- MgHN(110) surface (Ama2), 3.5 Å film: hybrid DFT (HSE06) ionisation energy 5.21 eV
- Cd4S3Te (Pm), Tl substituting for Cd (site 2 of 4), 1 in 16: hybrid DFT (HSE06) computed widest gap in the density of states around EF 0.646 eV, computed E_gap (HOMO-LUMO) 0.315 eV, total spin moment per cell 1 μ_B, largest local spin magnetic moment μ_spin 0.213 μ_B
- Na2HfI6 (R-3): PET-OMat-S+D3(BJ) (machine-learned potential) (remark: without LO-TO splitting) highest Γ-point phonon frequency 167 cm-1
- TaRh3(0001) surface (P6_3/mmc), 11.0 Å film: hybrid DFT (HSE06) density of states within about 0.2 eV of the Fermi energy 0.981 states/eV per atom
- Hg4SSe3 (Pmm2), arsenic replacing selenium (site 1 of 2), 1 in 12: r2SCAN+D4 substitution energy E_sub 1.22 eV
- LiH2N (C2/c), sheet, 1 layer: PET-OMAD-S+D3(BJ) (machine-learned potential) cleaving energy 0.35 J/m²
- ScOCl (Pmmn), sheet, 3 layers: SevenNet-l3i5+D3(BJ) (machine-learned potential) cleaving energy 0.22 J/m²
- B-vanadium pentoxide, bismuth replacing vanadium, 1 in 8: hybrid DFT (HSE06) (remark: doubtful: it includes the strain energy of another functional's geometry) substitution energy E_sub 6.27 eV
- AgAl(001) surface (Fd-3m), 6.0 Å film: DFT (LDA) computed E_gap 0.00 eV
- YAl (Cmcm), (001) surface, 8.8 Å film: DFT (LDA) computed E_gap 0.00 eV
- BaSbAs(11-20) surface (P3m1), 14.4 Å film: DFT (LDA) (remark: doubtful: it includes the strain energy of another functional's geometry) surface energy σ 0.41 J/m²
- Ca5Au2Sn (Fmmm), neutral antisite tin on the calcium sublattice (site 1 of 3), 32-atom cell: DFT (r2SCAN) density of states within about 0.4 eV of the Fermi energy 0.582 states/eV per atom